crystal & space group & case & theory & WF [eV] \\
\hline
tetragonal ThNi2Sn2 & P4/nmm & (103) surface plane, no spin & r2SCAN & 4.2 \\
orthorhombic ScMoSi & Pnma & (210) surface plane & r2SCAN & 4.3 \\
orthorhombic TaSe5 & Cmcm & (010) surface plane & r2SCAN+D4 & 4.3 \\
orthorhombic CaMgAl & Imma & (031) surface plane & r2SCAN & 3.2 \\
VBe4 & I4/mmm & (116) surface & r2SCAN & 4.4 \\
tetragonal Zr2Si (dizirconium silicide) & I4/mcm & (103) surface plane & r2SCAN+rVV10 & 3.7 \\
orthorhombic Mn2CuAl3 & Cmmm & (131) surface plane & r2SCAN & 4.5 \\
Chevrel-phase Mo3Te4 & - & (11-23) surface plane & RPBE & 4.9 \\
monoclinic ScMo2O6 & P2_1/c & (11-1) surface plane & r2SCAN & 4.6 \\
tetragonal SrAu2Bi4 & P4_2/mnm & (100) surface plane & r2SCAN+rVV10 & 3.6 \\
orthorhombic YWC2 & Pnma & (101) surface plane & PBEsol & 2.6 \\
FeB-type manganese monoboride & - & (210) surface plane & r2SCAN & 4.9 \\